DFT results

Calculations on Fe2Si (space group P-3m1) (-1% biaxial strain in the (0001) plane) with PBEsol yield a magnetic moment per atom of 0.66 μB/atom.
Calculations on Pu2Rh2In (space group P4/mbm) (+4.5% shear strain between [110] and [001]) with LDA yield a magnetic moment per atom of 1.93 μB/atom.
With r2SCAN, we obtain for ScTiTa2O8 (space group P2) (on the lattice of LuScTa2O8) a magnetic moment per atom of 0.08 μB/atom.
With SCAN+rVV10, we obtain for HfTaFe4 (space group P-3m1) a magnetic moment per atom of 1.29 μB/atom.
With PBEsol, we obtain for CoPt7 (space group I4/mmm) (+1.6% biaxial strain in the (001) plane, other dimensions held) a magnetic moment per atom of 0.46 μB/atom.
With r2SCAN, we obtain for RhCo7 (space group Fm-3m) (+4.5% biaxial strain in the (001) plane, other dimensions held) a magnetic moment per atom of 1.80 μB/atom.
With PBEsol, we obtain for MgFe4Ga3 (space group R-3m) (at 8 GPa) a magnetic moment per atom of 0.46 μB/atom.
Calculations on mu-Nb6Fe7 (space group R-3m) with r2SCAN yield a magnetic moment per atom of 1.12 μB/atom.